Simulation summary

1. Sn2Si5C [I-4], +2.4% biaxial strain in the (001) plane: PBE0 computed smallest direct gap 1.335 eV
2. C5H4Br2OS2 [C2/c, monoclinic], at 3 GPa: HSE06+D3(BJ) computed smallest direct gap 3.276 eV, hole mass (harmonic mean over directions) 0.795 m_e
3. Bi2GeO5 [Cmc2_1, orthorhombic], -1.5% biaxial strain in the (001) plane: DFT (LDA) computed smallest direct gap 2.438 eV [experiment: Bi2GeO5 (orthorhombic, Cmc21): optical gap = 3.35 eV (powder, nanostructure, from absorption edge near 370 nm, nanosheet microflowers, UV-vis diffuse reflectance)]
4. SnPtS4 [P2/m, monoclinic]: PBEsol0 computed smallest direct gap 2.799 eV
5. KAu2P [I-42d, tetragonal], +0.75% biaxial strain in the (001) plane: MGGAC computed smallest direct gap 1.235 eV
6. CsAlTe2 [Immm, orthorhombic], at 8 GPa: M06-HF computed smallest direct gap 7.056 eV
7. CsKTeSe [P3m1]: hybrid DFT (HSE06) computed smallest direct gap 1.806 eV, hole mass (harmonic mean over directions) 1.875 m_e
8. CdB2O4 (cadmium metaborate) [I4/m, tetragonal], -3.6% uniaxial strain along [001]: DFT (r2SCAN) computed smallest direct gap 3.998 eV